Calculated properties

Crystal, Symmetry, Case, Method, Remark, Overall reaction energy per atom removed [eV]
MnCl2 in its bulk form, R-3m, etch reaction MnCl2(s) + 2 CH3CN(g) → MnCl2(CH3CN)2(g), HSE06-D3(BJ)//r²SCAN+rVV10, only r2SCAN+rVV10 has a lab check's verdict, 0.90